DFT results

| formula | space group | system | functional | remark | result |
|---|---|---|---|---|---|
| Rh(acac)3(ads) → Rh(CH₃C(O)CHC(CH₂)O)(acac)2(ads) + H(ads) on CO-precovered Rh(211) (5.6 CO/nm²) | - | 1.78 nm² cell, acac: acetylacetonate | rev-vdW-DF2 | - | TS C···H distance (bond cleavage) 1.45 Å; magnitude of the TS imaginary frequency with the slab atoms held fixed 773 1/cm; total net Bader charge of the adsorbed species in the TS geometry 0.35 e; ZPE correction to the forward barrier -0.11 eV |
| N/H anion-codoped Pca21 HfO₂, N on 3.12% and H on 3.12% of the anion sublattice | - | stress-free, Hf32O60N2H2 cell, single domain, axis 1 the long one and 3 along the polarization as counted from fluorite | HSE06 hybrid DFT | not checked against measurements | e33 piezoelectric coefficient -0.99 C/m2; e31 piezoelectric coefficient -1.66 C/m2; e32 piezoelectric coefficient -1.29 C/m2; e15 piezoelectric coefficient -0.30 C/m2; e24 piezoelectric coefficient 0.47 C/m2 |
| cubic columbium carbide | Fm3̄m | B trapped at a vacancy of C, B next to 6 Nb, including the vacancy's formation, B taken from B2H6 with release of H2, removed C referred to the pure element | r2SCAN meta-GGA | not checked against measurements; the defect's cell may have distorted, which slightly raises its energy | energy of solution ΔE_sol (ZPE not included) 0.31 eV; ZPE-corrected solution energy -0.02 eV |
| transition state 2 of the AlCl₂(H₂O)-OAl(OH)₂(H₂O) + HF₂⁻ reaction in aqueous solution (Al–O scission, cluster model of Al₂O₃) | - | 3 further explicit waters, etchant at 1 mol/L, a path on which the metal first binds the new group; at this point: Al-F forms and H transfer | B3LYP-D4/C-PCM | - | d(Al–O) for the bond to the leaving group 1.873 Å; magnitude of the imaginary vibrational frequency 67 1/cm; forming Al–F bond distance 2.833 Å; entering group–reaction centre–leaving group angle 78 degrees |
| reaction 3 HfCl4(g) + 4 NH3(g) → Hf3N4(s) + 12 HCl(g) | - | - | rev-vdW-DF2 | this method missed its lab check, putting depositions too far uphill | electronic contribution to the reaction energy 8.04 eV; Gibbs free energy of reaction at 200 °C and 1 bar partial pressure of each gas 4.40 eV; Gibbs free energy of reaction at 300 °C and 1 bar partial pressure of each gas 3.89 eV; Gibbs free energy of reaction at 400 °C and 1 bar partial pressure of each gas 3.36 eV |
| amorphous In-Zn oxide (In:Zn = 1:5) | - | Zn atom (bonded to 4 O at 1.99 to 2.09 Å) (the higher in coupling of 2 such), defect-free, quenched sample 6 | r²SCAN with semicore states | such values missed their lab check; a learned potential made the glass; the sign means little, as η is near 1 | ⁶⁷Zn NQCC (C_Q) -16.9 MHz |
| the reaction Mo(CO)6* → Mo(CO)5* + CO* on Si-terminated Mo5Si3(110) | - | - | RPBE//rev-vdW-DF2 | - | transition-state energy referenced to the vapor-phase reactant 1.66 eV |
| orthorhombic rhodium monosilicide | Pnma | vacancy-mediated migration of Pd, on Si's site, paired with a vacancy of Si, axes b < a < c | optB86b-vdW on r²SCAN geometries | not checked against measurements | Eb(solute–vacancy), with Eb > 0 for attraction 0.37 eV |
| Si vacancy with added 2 H near the interface of Si₄O₅N₂ on Si(001) | - | 1.0 Å into the Si from interface 1 | HISS | one site in one model; shallow levels aren't counted; includes a wider rearrangement of the stack | stable charge state throughout the Si band gap 0.00 e |
| the gas-phase protolysis Rh(EtCp)(CO)2 + N2H4 → Rh(NH2NH)(CO)2 + EtCpH | - | EtCpH: 1-ethylcyclopentadiene | r²SCAN-D4//ωB97X-D3(BJ) | the same calculation in ωB97M-V missed its lab check on transition metals' reaction enthalpies | H(products) − H(reactants) at 298 K 79.5 kJ mol⁻¹ |
| WO₃ glass | - | reaction W-O + HF → W-F + H-O of one molecule with one W-O bond, at one 1.71 Å bond picked for a low transition state, with the attacked W bonded to 5 O, and the leaving O to 1 W | r²SCAN+rVV10 | this method missed its lab check on reaction energies; a learned potential made the glass; other bonds change too; its cells are open ones, with large voids; the search is unsure in glasses with a metal; the attacked bond doesn't fully break | Gibbs energy of reaction ΔrG (25 °C, all partial pressures 1 bar) -0.93 eV; Gibbs energy of reaction ΔrG (400 °C, all partial pressures 1 bar) -0.37 eV; Gibbs energy of reaction ΔrG (900 °C, all partial pressures 1 bar) 0.34 eV |
| m-zirconium(IV) oxide | - | Cl atom occupying an O lattice site complexed with an Y atom occupying a Zr lattice site, charge +1, spin 1/2, on the O site with 3 Zr at a mean 2.09 Å, about C1 symmetry, nucleus: Zr with 7 O at 2.04 to 2.28 Å, 2.21 Å from the atom with the most spin | DD-PBE0 on HSE06 geometries | this charge is never the stable one; the isotropic part is numerically unsure by about 3 MHz; the isotropic part lacks core polarization | isotropic component of the ⁹¹Zr hyperfine tensor 6.42 MHz |
| a shorted capacitor of polar (Pca21) ZrO2 (001) between N-ended TiN(111) electrodes | - | 8 cation planes thick, rock-salt TiN strained to fit the film, abrupt single-domain model, polarization counted from cubic fluorite, planes counted from the interface that the polarization points away from | r²SCAN+rVV10 | not checked against measurements; an electrode reconstructed | mean Bader charge per cation in cation plane 7 2.68 e; mean Bader charge per cation in cation plane 8 2.61 e |
| O vacancy near the interface of HfO2/SiO2 on Si(001) (model 2) | - | 0.5 Å into the Si from interface 1, the upper (001) face of Si against SiO2, total charge 0, reaction: Si-Si + H2O → Si-OH + H-Si | r²SCAN + transition-state theory with a kT/h prefactor | one path at one site in one model; not checked against measurements | common logarithm of the forward rate coefficient in s⁻¹, with zero-point correction, at 125 °C -3.9; common logarithm of the forward rate coefficient in s⁻¹, with zero-point correction, at 400 °C 3.2; log10 of the reverse-reaction rate per second with zero-point vibrational energy correction, 125 °C -8.6; log10 of the reverse-reaction rate per second with zero-point vibrational energy correction, 400 °C 0.4 |
| ferroelectric orthorhombic hafnium(IV) oxide | - | Mg atom occupying a Hf lattice site, net spin 0 μB at charge 0 and 1 μB at charge -1 | HISS | one charge is never the lowest (negative U); the carrier changes its orbital on the way; one vibration describes it poorly; such barriers missed their lab check, and real ones can be far lower | classical activation energy for hole capture at charge -1, from the CC diagram 0.55 eV |
| Si₂H₆* → SiH₃SiH₂* + H* step on Ni-terminated δ-Ni₂Si(100), indexed with b < a < c, at an Cl precoverage of 5.7 nm⁻² | - | 1.05 nm² cell | r²SCAN+rVV10//rev-vdW-DF2 | the same calculation in rev-vdW-DF2 missed its lab check on clean surfaces' barriers; the layer rearranges into a higher form than its reference, and a lower one may exist; an adsorbate has partly split; the barrier may be too high, as the path starts above the reactants' lowest state; the saddle has no imaginary mode on a rigid slab | activation energy of the reverse reaction from the separately adsorbed products 1.08 eV |
| S substituting for Al at the Al₃Sc(111)/N-terminated TiN(111) coincidence interface | - | one solute atom per 0.87 nm², matched at 1:4 surface cells, rotated by 0°, TiN strained by -3.4% and -3.4% | r2SCAN meta-GGA | this method missed its lab check; an idealized interface, with no sites tried inside the TiN; the conductor would break within itself first | free-surface minus interface segregation energy per solute atom (Rice-Wang, negative = embrittling), with the solute on the TiN fracture surface 0.92 eV; shift in the work of separation per unit interface area due to segregation, for cleavage leaving the solute on TiN 0.17 J m⁻² |
| uncovered (111) face of iridium | - | band of the antisymmetric C-H stretch of CH3 bonded to N (the 2nd highest in wavenumber of 3 such; 8 modes per cell) at the reacting site after the step Hf(NMe2)4 → Hf(NMe2)3* + NMe2*, 1.0 nm² cell | rev-vdW-DF2 | not checked against measurements; the product may have lower forms | IR intensity per cell with the field normal to the surface 36 km/mol |
| V_Ga near the interface of an Al₂O₃ layer on the As-terminated In₀.₅Ga₀.₅As(001) surface | - | 5.4 Å into the In0.5Ga0.5As from interface 1, the upper As-terminated (001) face of In0.5Ga0.5As against Al2O3, at a site bonded to 4 As, Fermi level at the VBM of In0.5Ga0.5As, against α-Ga | HSE06 hybrid DFT | one site in one model; the defect moves or rebonds away from this site; a hybrid's energy for a metal is a doubtful reference; not checked against measurements | ΔHf (q = +3) 2.48 eV; ΔHf (q = +2) 2.60 eV; ΔHf (q = +1) 2.29 eV |
| organosilicate glass (SiCOH) with one methyl group to three Si (modelled as Si30C10O55H30) | - | reaction Si-CH3 + H2S → Si-SH + CH4 of one molecule with one Si-CH3 bond, mean over 3 typical bonds | r²SCAN on r²SCAN+rVV10 geometries | barely checked against measurements; the glass is a bond-switching model; probably about 0.2 eV too low, to judge by coupled cluster on molecules; at some sites the saddle has a second imaginary mode | saddle-point energy (isolated molecule + pristine glass taken as zero) 2.62 eV; Ea (from the molecule's lowest state next to the bond) 2.78 eV |
| diamond cubic Si | Fd-3m | Sn on Si's site next to interstitial Cr, charge +1, spin 5/2, about C2v symmetry | PBEsol on HSE06 geometries | - | total net spin on chromium atoms 3.33 electrons; total net spin on silicon atoms 1.61 electrons; total net spin on tin atoms 0.07 electrons |
| cleavage of SiH₂I₂* into SiHI₂* + H* on a tetragonal MoSi₂(112) slab terminated by Si and pre-covered by 1.8 C₆H₆ per nm² | - | 1.65 nm² cell | rev-vdW-DF2 | this method missed its lab check on clean surfaces' barriers | intrinsic activation energy of the surface step, from the adsorbed reactant 0.32 eV; transition-state energy referenced to the vapor-phase reactant -0.38 eV |
| gallium mononitride | - | Li atom occupying a Ga lattice site complexed with a Zn atom occupying a Ga lattice site, net spin 1 μB at charge 0 and 2 μB at charge -1, in a metastable form at charge -1 | HISS | this method missed its lab check | trap level Et − Ev (0/1-) 3.30 eV; trap depth Ec − Et (0/1-) 0.76 eV |
| aluminium nitride | - | Sc atom occupying an Al lattice site complexed with interstitial N, charge -3, Cs symmetry, atom: the defect's N, with 5 Al, 1 Sc and 3 N as neighbours | r2SCAN meta-GGA | - | Einstein frequency along the stiffest axis (all other atoms fixed) 771 1/cm; Einstein wavenumber along the intermediate principal axis (all other atoms fixed) 692 1/cm; lowest principal Einstein frequency of the atom with the rest of the lattice held fixed 615 1/cm |